| compound | case | theory | remark | result |
|---|---|---|---|---|
| Al-doped 4H-SiC (P6₃mc, 1.56% of C sites substituted, 7.6×10²⁰ cm⁻³) | periodic array of neutral dopants, site beside 4 Si (hexagonal), at the undoped r2SCAN lattice, site symmetry 3m, no spin-orbit coupling | r2SCAN | not checked against measurements; another form is close in energy, and other methods may prefer it | theoretical mean energy of the in-gap dopant band (majority spin, VBM = 0) 0.96 eV; theoretical E_bottom(in-gap impurity band, majority spin) − EV 0.71 eV; theoretical highest energy of the dopant-induced gap band in the majority spin channel with respect to the VBM 1.19 eV; fractional occupation of the majority-spin impurity band in the band gap 100 %; percentage aluminum character of the dopant-induced in-gap band in the majority spin channel 20 %; contribution from the neighbours of Al to the impurity band in the band gap (majority spin) 29 % |
| 4H-SiC (P63mc) with B on 1.56% of the C sites (7.6×10²⁰ cm⁻³) | periodic array of neutral dopants, site beside 4 Si (quasi-cubic), at the undoped r2SCAN lattice, site symmetry 3m, no spin-orbit coupling | LAK on r2SCAN geometries | not checked against measurements; another form is close in energy, and other methods may prefer it; its carriers are neither clearly free nor bound; the valence band edge is ill-defined | theoretical mean energy of the in-gap dopant band (majority spin, VBM = 0) 0.08 eV; theoretical E_bottom(in-gap impurity band, majority spin) − EV -0.03 eV; theoretical highest energy of the dopant-induced gap band in the majority spin channel with respect to the VBM 0.21 eV; fractional occupation of the majority-spin impurity band in the band gap 76 %; percentage boron character of the dopant-induced in-gap band in the majority spin channel 14 %; contribution from the neighbours of B to the impurity band in the band gap (majority spin) 14 % |